Computed values

Pt3Si (space group C2/m) / r2SCAN+SOC / density of electronic states g(E) within roughly 0.2 eV on either side of the Fermi level 0.179 states/eV per atom
tetragonal AgCo8 (space group I4/mmm), on the lattice of Ir8Ag / PBEsol / density of electronic states g(E) within roughly 0.2 eV on either side of the Fermi level 1.422 states/eV per atom / near-E_F spin polarization -77.66 % / maximum local spin moment 1.942 μB
tetragonal PtFeTi2 (space group P4/mmm) / r2SCAN+SOC / density of electronic states g(E) within roughly 0.2 eV on either side of the Fermi level 0.811 states/eV per atom
hexagonal GaTi4C2S (space group P-6m2) / HSE06 / density of electronic states g(E) within roughly 0.2 eV on either side of the Fermi level 0.196 states/eV per atom
tetragonal CoNbHfSi2 (space group I-4m2) / HSE06 / density of electronic states g(E) within roughly 0.2 eV on either side of the Fermi level 0.844 states/eV per atom
trigonal AuPdSb2 (space group P-3m1) / LDA / density of electronic states g(E) within roughly 0.2 eV on either side of the Fermi level 0.426 states/eV per atom / average electron speed at the Fermi level 7.421 10⁵ m/s
trigonal Mg2LaSi2 (space group P-3m1) / optB88-vdW / density of electronic states g(E) within roughly 0.2 eV on either side of the Fermi level 0.614 states/eV per atom
cubic Co5Ti (space group F-43m) / vdW-DF-cx (remark: doubtful) / density of electronic states g(E) within roughly 0.2 eV on either side of the Fermi level 1.299 states/eV per atom / near-E_F spin polarization -67.79 % / maximum local spin moment 1.609 μB
trigonal In2CuCo3 (space group P3m1), at 4.5 GPa / r²SCAN / density of electronic states g(E) within roughly 0.2 eV on either side of the Fermi level 0.703 states/eV per atom / near-E_F spin polarization -58.82 % / maximum local spin moment 1.883 μB
Y2CuO4 (space group I4/mmm) / PBEsol / density of electronic states g(E) within roughly 0.2 eV on either side of the Fermi level 0.097 states/eV per atom / isotropic shear modulus μ (Hill approximation) 65.19 GPa / VRH-averaged elastic modulus E 172.1 GPa / elastic stiffness constant C11 311.2 GPa / elastic stiffness constant C12 180.7 GPa / elastic stiffness constant C13 57.99 GPa
tetragonal Al2AgTe4 (space group P-42m) / r2SCAN+D4 / density of electronic states g(E) within roughly 0.2 eV on either side of the Fermi level 0.462 states/eV per atom
trigonal PdCaPO6 (space group P312), -2.4% biaxial strain in the (0001) plane / r2SCAN+rVV10 (remark: doubtful: the average over energy may be far from the value at the Fermi level itself, and can even change the other way) / density of electronic states g(E) within roughly 0.2 eV on either side of the Fermi level 0.646 states/eV per atom